Task: estimate the LDA result for a (001) film of nickel monosilicide (NiSi) (~11 Å thick).
Answer: E_vac − EF 4.63 eV

Task: estimate the r²SCAN+rVV10 result for a nitrogen dopant on an oxygen site (NO) (next to 1 Al and 1 Mo) in Sr3Al2MoO9 in P-3m1, trigonal (11.1% N substitution).
Answer: net spin magnetisation per cell 0.960 μB and maximum site-projected spin moment 0.149 μB

Q: What does GGA-PBEsol give for the (010) surface of Sc2V2O7 in C2/m (13.3 Å film)?
A: The maximum site-projected spin moment is 0.775 μB.

Q: What does WC give for HfTi5C3N3 in P4mm?
A: The density of states within about 0.4 eV of the Fermi energy is 0.325 states/eV per atom.

Q: What does TM give for a boron dopant on a nitrogen site (BN) (site 2 of 2) in hexagonal ditantalum nitride in P-31m, trigonal (1 out of 9)?
A: The density of states within about 0.4 eV of the Fermi energy is 0.315 states/eV per atom.

Q: What does GGA-PBEsol give for Sc4CBiPb in Cmcm, orthorhombic (remark: doubtful: it relaxed to a cell whose proportions differ from the given one's by over 8%)?
A: The density of states within about 0.4 eV of the Fermi energy is 0.604 states/eV per atom and the enthalpy of mixing ΔH_mix from the I4/mmm end members Sc4CPb2 and Sc4CBi2 is -7.778 meV per atom.

Task: estimate the GGA-PBEsol result for the (101) surface of Zr5Al3 in I4/mcm (4.8 Å film).
Answer: E_vac − EF 3.81 eV
In experiments on Zr5Al3 (phase not stated), the work function is 3 eV (1550 K, approximate).

Q: What does r²SCAN give for a strontium dopant on a rubidium site (SrRb) (site 2 of 2) in ordered Cs0.2Rb0.8Br in Immm, orthorhombic (1 out of 12)?
A: The substitution energy E_sub is 0.98 eV.

Task: estimate the vdW-DF2 result for the (110) surface plane of La5Ag3 in P4/mmm, tetragonal (10.6 Å thick film) (remark: doubtful: it includes the strain energy of another functional's geometry).
Answer: specific surface energy 0.79 J/m^2

Task: estimate the EV93 result for LiTiRhPb in F-43m.
Answer: median optical transition energy E_med 2.379 eV

Task: estimate the HISS result for a sheet of UO2F2 in R-3m (1 layer).
Answer: electron effective mass m* 4.87 m_0

Q: What does RS-DDH give for ilmenite-type ZnSiO3 in R-3?
A: The calculated largest Eg near the Fermi energy is 6.992 eV and the calculated E_LUMO − E_HOMO is 6.992 eV.

Task: estimate the HSE06 result for FeSi2 in P4/mmm.
Answer: density of states within about 0.2 eV of the Fermi energy 0.328 states/eV per atom and average Fermi velocity 2.987 10⁵ m/s

Q: What does r²SCAN give for a neutral missing titanium atom (VTi) (site 2 of 3) in Ti2Se3 in R-3, rhombohedral (30-atom host supercell)?
A: The average nearest-neighbor outward relaxation at the defect site is 0.008 Å and the maximum atomic displacement in the host lattice is 0.118 Å.

Q: What does GGA-PBEsol give for the (001) surface plane of TaPt2 in I4/mmm, tetragonal (4.2 Å thick film)?
A: The density of states within about 0.2 eV of the Fermi energy is 1.333 states/eV per atom.

Task: estimate the r²SCAN result for TiAl2 in P2/m, monoclinic.
Answer: density of states within about 0.4 eV of the Fermi energy 0.435 states/eV per atom

Task: estimate the GGA-PBEsol result for a (100) film of BaPt2Zn4 (approximately 8 Å thick, indexed in the ordered unit cell, with Ga on the outermost Zn sites).
Answer: calculated Eg 0.00 eV

Q: What does HSE06 give for a neutral missing iron atom (VFe) in FeIrGa in P-62m, hexagonal (27-atom host supercell)?
A: The density of states within about 0.4 eV of the Fermi energy is 0.261 states/eV per atom, the spin polarization near EF is 2.88 %, the net spin magnetisation per cell is 28.23 μB and the maximum site-projected spin moment is 3.491 μB.

Task: estimate the r²SCAN+SOC result for AuCuAg2 in P4/mmm, tetragonal (remark: doubtful: it includes the strain energy of another functional's geometry).
Answer: enthalpy of mixing ΔH_mix from the Pm-3m end members AuCu3 and AuAg3 65.44 meV per atom

Q: What does r²SCAN+D3(BJ)-ATM give for an indium dopant on a zirconium site (InZr) in ZrSnPtS6 in P3m1, trigonal (1 out of 4)?
A: The substitution energy E_sub is 4.76 eV.

Q: What does SevenNet-l3i5 (machine-learned potential) give for the (100) surface plane of NaAgF2 in C2/m, monoclinic (5.4 Å thick film)?
A: The specific surface energy is 0.19 J/m^2.

Task: estimate the MS1 result for the (001) surface plane of SrPtGe in P213, cubic (9.9 Å thick film).
Answer: E_vac − EF 3.22 eV

Task: estimate the GGA-PBEsol result for the (11-20) surface plane of BaGa in P63/mmc, hexagonal (14.0 Å thick film) (remark: doubtful).
Answer: density of states within about 0.2 eV of the Fermi energy 1.069 states/eV per atom

Q: What does HSE06 give for a neutral missing gallium atom (VGa) (5-fold site) in SrNiGa3 in I4mm, tetragonal (25-atom cell, μi = μi(pure element)) (remark: doubtful: it includes the strain energy of another functional's geometry)?
A: The formation energy E_f is 1.30 eV.

Task: estimate the r²SCAN+SOC result for the (110) surface plane of Ta2WCu in P4/mmm, tetragonal (4.6 Å thick film).
Answer: E_vac − EF 4.58 eV

Task: estimate the SCAN+rVV10 result for a neutral platinum-on-tin antisite (PtSn) in Pt9InSn2 in P4/mmm, tetragonal (24-atom host supercell).
Answer: density of states within about 0.4 eV of the Fermi energy 0.725 states/eV per atom

Task: estimate the r²SCAN result for the (11-20) surface plane of Hf4SbAsP2 in P-6m2, hexagonal (3.7 Å thick film).
Answer: specific surface energy 1.19 J/m^2

Q: What does MACE-MPA-0 (machine-learned potential) give for the (10-10) surface plane of Nb2CrFe3 in P63/mmc, hexagonal (4.2 Å thick film)?
A: The specific surface energy is 2.39 J/m^2.

Task: estimate the PET-OMat-S (machine-learned potential) result for a bismuth dopant on a molybdenum site (BiMo) in A15 Mo3Ir (1 out of 24).
Answer: substitution energy E_sub 2.36 eV

Task: estimate the MACE-MPA-0 (machine-learned potential) result for the (11-20) surface plane of UPt2Sn in P63/mmc, hexagonal (8.3 Å thick film).
Answer: specific surface energy 1.10 J/m^2

Task: estimate the SevenNet-0 (machine-learned potential) result for the (101) surface plane of ordered Hf2Sn0.5Ge0.5 in P4/mcc, tetragonal (6.3 Å thick film).
Answer: specific surface energy 1.46 J/m^2

Task: estimate the DSH result for neutral oxygen in an interstitial position (O_i) in Cs2AuCuSe2 in C2/m, monoclinic (36-atom host supercell).
Answer: calculated largest Eg near the Fermi energy 3.593 eV and calculated E_LUMO − E_HOMO 3.593 eV